Calculated properties

r2SCAN meta-GGA gives C14 Laves phase NbFe2 in P63/mmc a μ_0M of 1.26 T and a degree of spin polarisation at the Fermi energy of 44 %.
r2SCAN meta-GGA gives CuTi2O5 in C2/c a G-modulus of 70.1 GPa, a Young's modulus (Y) of 185 GPa, a Poisson's coefficient ν of 0.32, a density of 4.71 g/cc, a bulk modulus B of 169 GPa and an A_U of 0.43.
r2SCAN meta-GGA gives LaPd3B in P4mm an elastic constant C11 of 198 GPa, an elastic constant C12 of 120 GPa, an elastic constant C13 of 112 GPa, an elastic constant C33 of 197 GPa, an elastic constant C44 of 36.3 GPa and an elastic constant C66 of 63.3 GPa.
r2SCAN+rVV10 predicts that Rb3LaEr2Te6 in C2/m has a number of electrons in occupied 5s states per Te atom of 1.7, a centroid of the occupied Te 5s PDOS (E_VBM = 0) of -9.92 eV, a number of electrons in occupied 5p states per Te atom of 4.8 and a centroid of the occupied Te 5p PDOS (E_VBM = 0) of -1.54 eV.
r2SCAN meta-GGA gives CuMg2Nb2O8 in C2/c (remark: elastically unstable) an elastic constant C11 of 221 GPa, an elastic constant C12 of 90.2 GPa, an elastic constant C13 of 98.4 GPa, an elastic constant C22 of 220 GPa, an elastic constant C23 of 102 GPa and an elastic constant C33 of 295 GPa.
r2SCAN meta-GGA gives NaPb2NpO6 in P21/c a number of electrons in occupied 5f states per Np atom of 3.5, a centroid of the occupied Np 5f PDOS (E_VBM = 0) of -2.16 eV, a number of electrons in occupied 2p states per O atom of 4.6 and a centroid of the occupied O 2p PDOS (E_VBM = 0) of -2.26 eV.
r2SCAN meta-GGA predicts that Ba6PtAu2P in R3 has a plasma energy of 1.40 eV, an rms band velocity at the Fermi level of 1.80 ×10⁵ m/s, a λ × ρ_0 of 49.3 ×10⁻¹⁶ Ω m², a smallest principal plasma frequency of 1.24 eV, a maximum plasma frequency of 1.66 eV and a ρ × λ (best axis) of 38.0 ×10⁻¹⁶ Ω m².
r2SCAN meta-GGA gives MgAg7Zn2Sb2 in Cmmm an unscreened Drude plasma frequency ħω_p of 5.18 eV, a lowest principal unscreened plasma frequency of 4.77 eV, a lowest plasmon energy ħω_pl of 10.49 eV, a −Re(ε)/Im(ε) at a wavelength of 633 nm of 0.45, a total solar absorptance of an opaque surface of 31 % and a luminous transmittance of a 10 nm thick film of 21 %.